[RPBE] isolated Re adatom on Cu(110) (remark: the same calculation in r2SCAN+rVV10 missed its lab check on barriers; the adatom is metastable, as it's lower once it enters or rearranges the surface; functionals disagree on its spin): hopping diffusion barrier along the second easiest direction = 1.497 eV, adatom–surface atom exchange barrier, Eex = 0.076 eV
[r2SCAN+rVV10] single Na atom adsorbed on clean InAs(110) (remark: this method missed its lab check on barriers): hopping diffusion barrier along the second easiest direction = 0.613 eV